Simulation summary

We ran hybrid DFT (HSE06) on Ba2 Fe1 La1 O6 (space group Fm-3m) (remark: not the ground state) and found that its magnetic moment is 0.30 μ_B/atom.

We ran PBEsol+SOC on a (100)-oriented Ge2 Ho1 Ni2 surface (space group I4/mmm) (4.0 Å film) (remark: not the ground state) and found that its magnetic moment is 0.69 μ_B/atom.

We ran DFT (r2SCAN) on La2CrAl3 (space group P63/mmc) and found that its magnetic moment is 0.56 μ_B/atom.

We ran DFT (LDA) on the (111) surface of Ti6Al2C (space group Fm-3m) (18.9 Å film) and found that its magnetic moment is 0.00 μ_B/atom.

We ran mBEEF on a (100)-oriented As1 Ca1 H1 Mn1 surface (space group P4/nmm) (7.6 Å film) and found that its magnetic moment is 0.70 μ_B/atom.

We ran AM05 on the (001) surface of Mn2Ni4Zn3 (space group C2/m) (14.7 Å film) and found that its magnetic moment is 0.81 μ_B/atom.

We ran DFT (PBEsol) on the (110) surface of MgSc3Fe2 (space group P4/mmm) (11.0 Å film) and found that its magnetic moment is 0.26 μ_B/atom.

When a (100)-oriented Cu1 Sb2 U1 surface (space group P4/nmm) (8.6 Å film) is calculated with optB86b-vdW+SOC, the magnetic moment is 0.44 μ_B/atom.